## ZrNb2 (P-6m2)
DFT-PBEsol results
V/N: 19 Å³ per atom